Simulation summary

[DFT-r2SCAN] RaPtSi (space group P-6m2, hexagonal), (10-11) surface: surface energy per unit area = 0.58 J/m^2
[DFT-PBE] CaCuSb (space group P63/mmc, hexagonal): magnetization M = 0.00 μB/atom
[DFT-PBE] TiIr (space group Cmcm), (111) surface: WF = 4.43 eV
[r2SCAN+rVV10] Ba3MgSe2S3 (space group P63/mcm, hexagonal), (10-10) surface: surface energy per unit area = 0.46 J/m^2
[r2SCAN+rVV10] RbPrS2 (space group R-3m) (remark: 4f levels left out): computed band-gap energy = 2.56 eV
[DFT-r2SCAN] Y5Ni2Sb (space group I4/mcm, tetragonal): magnetization M = 0.00 μB/atom
[DFT-r2SCAN] Sr3AlP3 (space group Cmce, orthorhombic): mass density = 3.39 g/cm^3, E_compound − E_competing phases = -42 meV/atom, E_coh = 3.99 eV atom⁻¹
[PET-MAD (on structures that it relaxed, not DFT)] YMg2Si2 (space group P4/mmm), (111) surface: activation energy for dissociative chemisorption of H2(g) (ML potential energies and geometries) = 0.37 eV, activation energy for H2* dissociation (ML potential energies and geometries) = 0.52 eV